DFT results

compound  space group  theory  E_f [eV atom⁻¹]  measured
Th2Sb2TeSe  P4mm  r2SCAN+rVV10  -1.32  -
CaCu5-type YCu5  P6/mmm  DFT (r2SCAN)  -0.19  -
tetragonal BaO2  I4/mmm  hybrid DFT (HSE06)  -1.91  formation enthalpy -634 kJ/mol (298 K)
intermetallic ZrGa3  I4/mmm  DFT (r2SCAN)  -0.51  -